Computed values

Q: What does r2SCAN meta-GGA give for CoVWN4 in #20?
A: The volume is 10.8 Å^3/atom.

Q: What does r2SCAN with spin-orbit coupling, self-consistent give for Fe3Ge in #71?
A: The magnetic anisotropy constant K (r²SCAN, self-consistent) is 0.54 MJ/m³ and the magnetocrystalline anisotropy energy per magnetic site in r2SCAN with self-consistent spin-orbit coupling is 0.056 meV.

Q: What does diffusion Monte Carlo on cohesion (with LDA's fixed nodes, against r2SCAN) give for calcium ferrite-type MgAl2O4 in #62?
A: The change in cohesive energy on going from DFT to diffusion QMC is -0.06 eV per atom.

Q: What does r2SCAN meta-GGA give for LiF in #194?
A: The K_0 is 77 GPa.
In experiments on LiF (rocksalt, Fm-3m), the bulk modulus is 67 GPa (adiabatic).

Q: What does r2SCAN meta-GGA give for Nb3W3Mn7 in #160?
A: The density is 10.70 g cm⁻³, the E_hull (compound itself excluded from the hull) is 55 meV/atom, the cohesive energy per atom is 5.04 eV per atom and the total DOS at the Fermi energy is 0.78 per eV per atom.

Task: estimate the r2SCAN+U result for AgCo2O4 in #12.
Answer: maximum magnetic moment on an individual atom 2.72 μ_B and net magnetization 0.00 T

Task: estimate the G₀W₀@r2SCAN result for V2O5 in #122.
Answer: calculated G0W0+SOC direct band gap 5.09 eV and calculated E_g,dir − E_g (G0W0+SOC) 0.14 eV

Q: What does r2SCAN+rVV10 give for Pb2SbBr in #166?
A: The K_0 is 38 GPa.

Task: estimate the r2SCAN+rVV10 result for RbPbCl3 in #107.
Answer: formation enthalpy -1.66 eV per atom

Task: estimate the r2SCAN+U result for TiV2O6 in #31.
Answer: density 4.51 g cm⁻³ and E_hull (compound itself excluded from the hull) 10 meV/atom

Q: What does HSE06 hybrid DFT give for ordered Sr0.5Ca0.5TiO3 in #63?
A: The calculated minimum direct band gap is 3.60 eV and the calculated E_gap with SO coupling is 3.57 eV.

Task: estimate the HSE06+D3 result for Sb2SiSe5 in P-1.
Answer: calculated minimum direct band gap 2.07 eV and density 5.01 g cm⁻³

Q: What does r2SCAN+rVV10 give for LaIrGe in #129?
A: The volume is 21.8 Å^3/atom.

Task: estimate the r2SCAN+DMFT at 600 K with a fixed double counting, paramagnetic result for Sc2Co2Ru2SnSb in #99 (double counting: fixed, bands: r2scan, kelvin: 600).
Answer: DMFT gap in the paramagnetic phase 0.0 eV, max. long-lived local moment m_z (DMFT, PM phase) 0.39 μ_B and largest DMFT instantaneous local moment m_inst along the spin quantisation axis 1.40 μ_B

Task: estimate the r2SCAN meta-GGA result for HfSi2N4 in #9.
Answer: calculated minimum direct band gap 3.56 eV

Task: estimate the r2SCAN+U result for trirutile NiSb2O6.
Answer: volume 11.2 Å^3/atom